Computed values

When WZ indium monophosphide is calculated with DFT (PBEsol), the lowest optical phonon at the zone centre (negative if imaginary) is 51.98 cm⁻¹.
When ScInAl2O6 (space group R3, #146) is calculated with DFT (PBEsol), the hole mass (harmonic mean over directions) is 2.017 m_e.